Calculated properties

Compound & Symmetry & Method & Magnitude of the Pu spin magnetic moment with spin-orbit coupling [μB] & Total spin moment (SOC included) [μB per formula unit] \\
\hline
Cs$_2$LiPuF$_6$ & Fm$\bar{3}$m & DFT-r2SCAN & 4.21 & 4.85 \\